compound, space group, case, method, remark, result
the reaction SiH3CH3* → SiH2CH3* + H* on Ru/Si-terminated CsCl-type RuSi(110) precovered with 14.4 Si per nm², -, 0.97 nm² cell, r2SCAN+rVV10//rev-vdW-DF2, not checked against measurements; the surface itself rearranges, "reaction energy relative to isolated adsorbed species, without coadsorbate interactions -0.31 eV"
H at the Σ5(001) twist GB in fcc Cu, -, 1.56 solute atoms per nm², RPBE, the same calculation in r2SCAN missed its lab check, "segregation energy at the most stable site, relative to the most stable site in bulk Cu (negative = bound) -0.15 eV"
"asymmetric coincidence boundary in fcc Ir (Σ27, 35.4°, (1 -4 1)∥(-11 -4 5)) with an O interstitial", -, "site ranked 112 of 123 from the most stable by a learned potential, 1.06 solute atoms per nm²", PBEsol, not checked against measurements, solute segregation energy with respect to the most stable solute site in bulk Ir (negative for attraction) 0.34 eV
boron nitride, "F-43m, cubic", "Mn replacing B (Mn_B), net spin 4 μB at charge 0 and 5 μB at charge -1", DD-r2SCAN, -, (0/-1) charge transition level above the VBM 3.15 eV; (0/-1) charge transition level below the CBM 3.53 eV
ScAl, Pm-3m, "free-standing 3.02 nm thick (111) film, 31 atomic layers, both faces Al-terminated, 300 K, current along [10-1], by projection on atomic spheres", r2SCAN, -, "ballistic conductance projected onto layer 1 from the top (Al), normalised to the total 1.4 %; ballistic conductance projected onto layer 2 from the top (Sc), normalised to the total 5.0 %; ballistic conductance projected onto layer 3 from the top (Al), normalised to the total 0.3 %; ballistic conductance projected onto layer 4 from the top (Sc), normalised to the total 4.9 %; ballistic conductance projected onto layer 5 from the top (Al), normalised to the total 0.6 %; ballistic conductance projected onto layer 6 from the top (Sc), normalised to the total 5.3 %"
Ga-Zn-O in the amorphous phase (Ga:Zn at. ratio 1:1), -, "O atom (bonded to 1 Ga and 3 Zn; 3.43 Å from the defect) at an O vacancy (charge 0; the missing O was bonded to 1 Ga and 2 Zn; nearest metals Ga at 1.5 Å, Zn at 1.6 Å, Zn at 1.7 Å, Zn at 3.5 Å and Zn at 3.6 Å)", LAK on r2SCAN geometries, such values missed their lab check; a learned potential made the glass, ¹⁷O quadrupolar coupling constant C_Q -4.48 MHz
otherwise bare Si(001)-2×1, -, "band of the Si-Cl stretch of Cl bonded to Si (one mode per cell) at the reacting site before the step Cl* + H* → HCl(g) (at the two atoms of one dimer (Si-Cl and C-H)), 2.4 nm² cell", r2SCAN+rVV10, -, harmonic frequency ω 533 cm^-1; harmonic wavenumber after deuteration (H → D) 528 cm^-1
pristine GaAs(110), -, "C atom (bonded to 3 H and C) of intact adsorbed Pt(MeCp)Me3, coverage 0.74 per nm²", PBEsol ΔSCF on r2SCAN+rVV10 geometries, "not checked against measurements; partly dissociated, with a bond stretched by over 18%", core-level C 1s binding-energy shift (relative to C bonded to 3 H and C in gaseous Pt(MeCp)Me3) -0.94 eV
"Sr-doped polar orthorhombic (Pca2_1) HfO2 with Sr on 3.12% of cation sites, compensating vacancies on 1.56% and uncompensated vacancies on 1.56% of the O sites", -, "stress-free, one quasi-random Hf31SrO62 cell, uniform polarization reversal with oxygen crossing the cation planes, through Pbcm", r2SCAN+rVV10, this method missed its lab check; real films switch at far lower fields, intrinsic E_c from the steepest slope of the path (forward) 17.7 MV/cm; intrinsic E_c from the steepest slope of the path (backward) 18.0 MV/cm
surface reaction Mo(C6H6)2_ads → Mo(C6H6)_ads + C6H6_ads on Mo(321) with a H precoverage of 10.8 × 10¹⁴ atoms/cm², -, 1.67 nm² cell, RPBE//rev-vdW-DF2, "an adsorbate's ring lies on the surface, and has nearly left its metal; no saddle, and the path may rise further", "barrier along the proposed path, relative to the adsorbed reactant 0.31 eV"
zinc-blende Si0.5Ge0.5, -, "Co replacing Si (Co_Si), an ordered alloy, charge 0, spin 1/2, about C3v symmetry, nucleus: Ge with 3 Si at 2.39 to 2.41 Å and 1 Co at 2.40 Å, 2.4 Å from the atom with the most spin, mean of 3 alike", HSE06, may be spin-contaminated; the isotropic part lacks core polarization, "⁷³Ge principal hyperfine coupling constant of smallest magnitude 13.6 MHz; principal HFCC A(⁷³Ge), intermediate in magnitude 14.2 MHz; largest-magnitude principal value of the ⁷³Ge hyperfine tensor 44.5 MHz"
Si-Si bond oxidation in an aqueous medium with HO2⁻ as the oxidant (silicon represented by a Si(SiH3)F2-SiH3 cluster), -, "1 further explicit water, etchant at 1 mol/L, multistep oxidation", DLPNO-CCSD(T)/CBS//B3LYP-D4 plus ωB97M-V/SMD solvation, "this method missed its lab check; with so few waters the separated reactants lie too high, so the etchant seems too reactive", "Gibbs energy of the fourth transition state relative to the separated reactants (2 Si-O bonds form, Si-Si breaks, O-O breaks and H transfer, 25 °C) -39.5 kJ/mol; ΔG(separated reactants → product complex) at 25 °C -617.1 kJ/mol"